DFT results

Compound & Case & Theory & Density of states within about 0.2 eV of the Fermi level [states/eV per atom] \\
\hline
Pt4Au & (101) slab, approx. thickness: 10 Å, orientation: {531} (parent cubic basis), substitution: Pd for outermost Pt & r²SCAN & 1.354 \\